Calculated properties

Sn on Hf's site next to interstitial N in monoclinic HfO2 (P21/c) (charge +2, spin 1/2, about C1 symmetry, nucleus: Hf with 7 O at 2.02 to 2.24 Å and 1 N at 2.60 Å, 2.6 Å from the atom with the most spin) was studied in PBEsol on HSE06 geometries (remark: the isotropic part lacks core polarization), where its isotropic hyperfine coupling constant of ¹⁷⁷Hf equals 12.0 MHz and its axial part (A∥ − A_iso)/2 of the ¹⁷⁷Hf hyperfine tensor equals 0.93 MHz.